We ran r2SCAN+rVV10 on r2SCAN geometries on brittle cleavage parallel to the (100) crystallographic plane of Ir in Fm$\bar{3}$m (bulk interplanar distance at the cut d = 1.92 Å) (remark: not checked against measurements) and found that its relaxed work of separation W$_{sep}$ in the 1×1 surface cell (both surfaces combined) is 7.21 J/m^2, its ideal work of separation W$_{sep}$ to create two unrelaxed surfaces is 7.52 J/m^2 and its rigid-block cohesive strength estimated at the separation of maximum traction in r2SCAN is 51.0 GPa.

When the reaction CH3* + H* → CH4(g) (recombinative desorption) at two neighbouring rebonded atoms at a step's foot (Ge-CH3 and Ge-H) on Si(001)-(2×1) with SB steps having rebonded edges and H passivation away from the reaction site (4.73 nm² surface cell) is calculated with transition-state theory on HSE06-D3(BJ)//r2SCAN+rVV10 with a ωB97M-V cluster correction (remark: r2SCAN+rVV10 missed its lab check on barriers; a state with two lone dangling bonds may have a lower, spin-polarized form), the base-10 logarithm of the barrier-crossing rate constant in s⁻¹ at 400 °C is -7.5, the base-10 logarithm of the barrier-crossing rate constant in s⁻¹ at 600 °C is -2.7, the base-10 logarithm of the barrier-crossing rate constant in s⁻¹ at 800 °C is 0.2 and the base-10 logarithm of the barrier-crossing rate constant in s⁻¹ at 1000 °C is 2.3.

We ran PBEsol on rescaled r2SCAN geometries on H trapped at a vacancy of B in TiB2 in P6/mmm (H next to 1 B) (remark: not checked against measurements) and found that its binding energy of interstitial hydrogen to the vacancy excluding ZPE (positive for attraction) is 1.67 eV and its H–vacancy binding energy (relative to interstitial H, positive for attraction, with r2SCAN ZPE correction) is 1.73 eV.

When a neutral Ne atom interacting with a neutral Pb atom in vacuum (collision treated classically, repulsive wall only, lowest state found, as a function of relative translational energy) is calculated with scalar-relativistic Hartree-Fock (remark: not checked against measurements), the MTCS at 100 eV is 3.81 Å², the MTCS at 300 eV is 2.30 Å², the MTCS at 1000 eV is 1.17 Å² and the MTCS at 3000 eV is 0.573 Å².

When an O atom (bonded to 2 In and 1 Ga; 3.61 Å from the defect) at interstitial H (charge +1; as a hydroxyl; nearest metals Ga at 2.4 Å, Ga at 2.7 Å, In at 2.7 Å, Zn at 2.8 Å and Ga at 2.9 Å) in a-In–Ga–Zn–O with cation ratio In:Ga:Zn = 2:3:1 is calculated with LAK on r2SCAN geometries (remark: such values missed their lab check; a learned potential made the glass), the ¹⁷O QCC (C_Q) is 4.37 MHz.

We ran r2SCAN on HSE06 geometries on Si on In's site next to interstitial O in bixbyite In2O3 in Ia-3 (charge +2, spin 1/2, on the In site with 6 O at a mean 2.19 Å, about C1 symmetry, nucleus: O with 1 O at 1.32 Å and 1 Si at 1.87 Å, part of the defect and with the most spin) (remark: the sign means little, as η is near 1) and found that its ¹⁷O C$_Q$ is -14.1 MHz.

When the gas-phase reaction e + InCl(NH$_2$)$_2$ → NH$_2$⁺ + InCl(NH$_2$) + 2e is calculated with r2SCAN-D4//ωB97X-D3(BJ) (remark: not checked against measurements), the minimum energy thermochemically required for the reaction at 0 K is 13.81 eV.

We ran DFT (PBEsol) on H_i at the Σ3(111)[1$\bar{1}$0] STGB in bcc Mo (30-site bicrystal (narrowest width 4.5 Å, GBs 14 Å apart) with one H per 0.17 nm² of GB, stretched normal to the GB plane at 0 K with the lateral cell vectors frozen) (remark: not checked against measurements; usually a few % past an instability) and found that its ideal tensile strength σ$_{max}$ (peak normal stress) is 34.2 GPa.

We ran RPBE-D3//r2SCAN+rVV10 on TiCl$_4$ on the rutile TiO$_2$ (110) surface, bare (coverage 0.87 per nm², reacted: split into TiCl2 (on O) and 2 × Cl (on Ti), 2 Ti-Cl bonds opened) (remark: not checked against measurements; depends on the slab's thickness; other products may be lower) and found that its reactive adsorption energy relative to the gas-phase molecule (negative = exothermic) is -1.74 eV.

We ran r2SCAN meta-GGA on the recoil ejection of SiF from the surface of F/Si(100) at a coverage of 3.4 nm⁻² (substrate initially bare with p(2×2) buckled dimers) (COM kick to SiF along the outward normal, 3 Si-Si bonds to slab, group's Si at depth 1.52 Å from topmost atom, A$_{cell}$ = 1.18 nm², T = 0 K) (remark: on a coarse k-mesh that may miss the band edges) and found that its theoretical pre-kick E$_{gap}$ of the slab is 0.75 eV.

When TiO$_2$ in the anatase structure with Ti-site substitution of 1 Hf per 8 f.u. (P1 phase, (101) film, biaxial strain of +2%) is calculated with HSE06 on r2SCAN+rVV10 geometries (remark: not checked against measurements), the theoretical bandgap energy is 3.7 eV.

We ran CCSD(T)//ωB97X-D3(BJ) on the dissociation of CHBr$_2$ into CHBr and Br in the gas phase (remark: not checked against measurements; a ground state's spin is unsure; spin-contaminated) and found that its 0 K bond dissociation energy is 2.94 eV.

When As$_\text{i}$ in zinc-blende CdS (dopant-favourable growth limit, μ_As − μ_As(elemental) = 0 eV) is calculated with r2SCAN with HSE06 band edges (remark: a lower state may be missing; the guest may have taken a host atom's site; an unsure finite-size correction; not checked against measurements), the formation energy (charge +3, Fermi level at VBM) is 0.10 eV.

We ran r2SCAN+rVV10 on the reaction Si-O + HF → Si-F + H-O of one molecule with one Si-O bond in fluorosilicate glass (SiOF) with 7% F (modelled as Si36F8O68) (at one 1.62 Å bond picked as typical, with the attacked Si bonded to 4 O, and the leaving O to 2 Si at an angle of 150° to the bond, with the molecule beside it, before it reacts) (remark: the glass is a bond-switching model) and found that its partial charge of the attacked silicon from Bader analysis is 3.28 e, its QTAIM charge of the leaving O atom is -1.63 e, its Bader charge on the F atom of the molecule is -0.80 e and its transferred-H Bader charge is 0.75 e.

When Ir/Ta(110), single adatom at a close-packed step is calculated with RPBE (remark: the same calculation in r2SCAN+rVV10 missed its lab check on metal adatoms), the adsorption energy at the step foot, relative to the free atom (negative = bound) is -7.973 eV.

We ran r2SCAN+rVV10//rev-vdW-DF2 on CHCHCHC* on Si-terminated CoSi$_2$(111) (remark: the same calculation in rev-vdW-DF2 missed its lab check) and found that its E$_f$ (vs. CH$_4$(g), H$_2$(g)) is 5.49 eV.

When a neutral Ni atom interacting with a neutral Tc atom in vacuum (putative electronic ground state) is calculated with scalar-relativistic r2SCAN, the energy of the next electron configuration found above the lowest at 1.4 Å separation is 0.51 eV, the energy of the next electron configuration found above the lowest at 1.5 Å separation is 0.03 eV, the energy of the next electron configuration found above the lowest at 1.6 Å separation is 0.35 eV, the energy of the next electron configuration found above the lowest at 1.8 Å separation is 0.75 eV and the energy of the next electron configuration found above the lowest at 2 Å separation is 0.92 eV.

When substitutional Cu on the Ti site at a prismatic ⟨a⟩ edge dislocation in Ti in P6$_3$/mmc (b = 1/3⟨11-20⟩, line direction [0001], slip plane (1$\bar{1}$00), one defect per 9.2 Å of dislocation line) is calculated with RPBE on PBEsol geometries (remark: the same calculation in r2SCAN missed its lab check in other metals), the E$_b$ to the dislocation, positive if attractive is 0.60 eV.

When MoF6 adsorbed on a full inhibitor layer of acetylacetone (enol) (bound by Hacac → C5H7O2* + ½ H2; 3.4 per nm²) on bare TiN(100) (1.78 nm² cell) is calculated with transition-state theory on rev-vdW-DF2//r2SCAN+rVV10 (remark: not checked against measurements; each molecule is taken to wait as the bound ion; its electronic state is in doubt; the adsorbed precursor is ionized, so this holds only at about one per cell; with estimated vibrations), the Arrhenius parameter E$_a$ of molecular desorption at 400 °C is 1.57 eV, the base-10 logarithm of the rate constant for desorption of the intact molecule in s⁻¹ at 250 °C is 0.1, the base-10 logarithm of the rate constant for desorption of the intact molecule in s⁻¹ at 400 °C is 3.5 and the base-10 logarithm of the rate constant for desorption of the intact molecule in s⁻¹ at 550 °C is 5.7.

When an O atom (bonded to 2 Ga and 1 Zn; 3.67 Å from the defect) at interstitial H (charge -1; as a hydroxyl; nearest metals Ga at 2.3 Å, Zn at 2.5 Å, Ga at 2.8 Å, Zn at 2.8 Å and Ga at 2.9 Å) in a-In–Ga–Zn–O with cation ratio In:Ga:Zn = 1:3:2 is calculated with r2SCAN meta-GGA (remark: such values missed their lab check; a learned potential made the glass; metals trap two of the electrons, and in HSE06 such forms are almost never as stable as charge +1), the ¹⁷O QCC (C_Q) is 4.70 MHz and the asymmetry parameter η of the electric field gradient tensor is 0.29.

When gaseous GaC5H15N2 in the saturated vapor over solid Ga2(NMe2)4(Me)2 (crystalline molecular solid, P21/c, 4 formula units per primitive unit cell, crystallographic disorder removed in the model) is calculated with PBE0-D4//rev-vdW-DF2 (remark: the same calculation in rev-vdW-DF2 missed its lab check on differences between like compounds; melting and decomposition are ignored; this method overstates metal-organics' vapor pressures, on average over tenfold), the mole fraction at the temperature giving a vapor pressure of 1 Torr is 1.9e-07.

When Pt$_\text{Si}$ in beta-Si$_3$N$_4$ in P6$_3$/m (overall spin moment 0 μB when the defect charge is -2, 1 μB when it is -3) is calculated with DD-r2SCAN (remark: the spin is unsure; such values missed their lab check), the emission FWHM at 0 K for electron capture in charge state -2 is 0.44 eV and the emission linewidth at 0 K for hole capture by the -3 charge state is 0.45 eV.

When a neutral Si atom interacting with a neutral Cd atom in vacuum (lowest unrestricted SCF solution located) is calculated with scalar-relativistic r2SCAN, the net number of unpaired spins at a separation of 1.1 Å is 2, the net number of unpaired spins at a separation of 1.2 Å is 2, the net number of unpaired spins at a separation of 1.3 Å is 2, the net number of unpaired spins at a separation of 1.4 Å is 2, the net number of unpaired spins at a separation of 1.5 Å is 2 and the net number of unpaired spins at a separation of 1.6 Å is 2.

When an O atom (bonded to 3 Ga; 3.14 Å from the defect) at interstitial H (charge -1; as a hydroxyl; nearest metals Ga at 2.5 Å, Ga at 2.5 Å, Ga at 2.6 Å, Ga at 2.7 Å and Ga at 2.7 Å) in amorphous Ga2O3 is calculated with LAK on r2SCAN geometries (remark: such values missed their lab check; a learned potential made the glass; metals trap two of the electrons, and in HSE06 such forms are almost never as stable as charge +1; includes a lasting rearrangement of the glass), the ¹⁷O QCC (C_Q) is 3.80 MHz.

We ran r2SCAN ΔSCF on r2SCAN+rVV10 geometries on a Si atom (in Cl2Si; bonded to 2 Cl, and to O and Al of the surface) of reacted SiCl2 (turned into Cl2HOSi (with OH from the slab, on Al)) on amorphous Al$_2$O$_3$ surface with OH at an areal density of 7.2 nm⁻² (adsorbate coverage of 0.90 per nm²) (remark: not checked against measurements; one small patch, and a learned potential made the glass; the surface is metastable, as it has a lower form; other products may be lower) and found that its shift in Si 2p3/2 core ionisation energy relative to silicon attached to 2 Cl in SiCl$_2$ gas is -2.58 eV, its Si 2p3/2 CLS in the initial-state approximation, relative to Si bonded to 2 Cl in an isolated SiCl$_2$ molecule is -1.21 eV and its final-state contribution to the Si 2p3/2 core-level shift relative to Si bonded to 2 Cl in gas-phase SiCl$_2$ is -1.37 eV.

When a neutral O atom interacting with a neutral P atom in vacuum (collision treated classically, repulsive wall only, lowest state found, as a function of relative translational energy) is calculated with scalar-relativistic PBE0 (remark: not checked against measurements), the MTCS at 100 eV is 2.01 Å², the MTCS at 300 eV is 1.13 Å², the MTCS at 1000 eV is 0.463 Å² and the MTCS at 3000 eV is 0.183 Å².

When a freestanding 0.44-nm-diameter nanowire oriented along the [100] direction of W in Im$\bar{3}$m (3-atom repeat unit, axial transport at 300 K) is calculated with r2SCAN meta-GGA (remark: not checked against measurements; magnetic here, unlike the bulk, perhaps spuriously; very sensitive to the Fermi level), the G$_{ball}$ (ΔE$_F$ = -0.2 eV) is 2.08 G₀, the G$_{ball}$ (ΔE$_F$ = -0.1 eV) is 1.20 G₀, the G$_{ball}$ (ΔE$_F$ = +0.1 eV) is 2.00 G₀ and the G$_{ball}$ (ΔE$_F$ = +0.2 eV) is 2.88 G₀.

We ran HSE06 (relaxed in HSE06) on V_O defect in amorphous In-Zn oxide, In/Zn = 1/2 (E$_F$ at CBM, ½O$_2$ as reference state, 156-atom structure no. 7) (remark: a learned potential made the glass; not checked against measurements; corrected for the glass's own relaxation) and found that its formation energy E^f[X^q] of the lowest-energy site, q = +2 is 1.42 eV and its formation energy E^f[X^q] of the lowest-energy site, q = 0 is 2.69 eV.

We ran r2SCAN-D4//rev-vdW-DF2 on the CdCl$_2$ crystal (layered structure, space group R-3m, 1 formula unit per primitive cell) (remark: the same calculation in rev-vdW-DF2 missed its lab check on differences between like compounds; melting and decomposition are ignored) and found that its base-10 logarithm of the vapor pressure in Pa at 25 °C is -17.9, its base-10 logarithm of the vapor pressure in Pa at 400 °C is -0.4, its base-10 logarithm of the vapor pressure in Pa at 450 °C is 0.5, its base-10 logarithm of the vapor pressure in Pa at 500 °C is 1.4 and its temperature for a sublimation pressure of 1 Torr is 827 K.

When solid SiH4 (molecular crystal, space group P212121, 4 formula units per primitive cell, hypothetical packing copied from the Ge analogue) is calculated with r2SCAN-D4//rev-vdW-DF2 (remark: the same calculation in rev-vdW-DF2 missed its lab check on differences between like compounds; the crystal has an imaginary mode), the static sublimation energy without vibrational contributions is 17.3 kJ/mol, the sublimation enthalpy ΔH$_{sub}$ at 298 K is 12.5 kJ/mol and the van der Waals (D4) contribution to the static-lattice sublimation energy is 10.6 kJ/mol.

When Al–Ge co-doped polar o-phase Hf$_{0.5}$Zr$_{0.5}$O$_2$ (Pca2_1) with Al on 6.25% and Ge on 3.12% of cation sites, compensated by vacancies on 1.56% of O sites (stress-free, Zr$_{15}$Hf$_{14}$Al$_2$GeO$_{63}$ SQS supercell, one configuration) is calculated with HSE06 hybrid DFT (remark: not checked against measurements; the polar phase is strongly distorted), the theoretical bandgap energy (counting any defect levels) is 5.3 eV.

When gaseous NbH5 (name: niobium pentahydride) is calculated with ωB97M-V//ωB97X-D3(BJ) (remark: not checked against measurements), the ionisation energy (vertical) is 11.17 eV, the IP_ad (cation rearranges during geometry optimization) is 7.71 eV, the E(neutral) − E(anion) with both at the neutral equilibrium geometry is 1.43 eV, the EA (adiabatic) is 1.75 eV and the E(neutral) − E(anion) at the anion's equilibrium geometry is 1.95 eV.